DFT results

With r²SCAN, we obtain for rhombohedral HfMnPb2O6 (space group R3, No. 146) a volume of 12.5 Å³ per atom.
With r2SCAN+rVV10, we obtain for trigonal RhCuSe2 (space group P-3m1, No. 164) a formation energy of -0.32 eV per atom.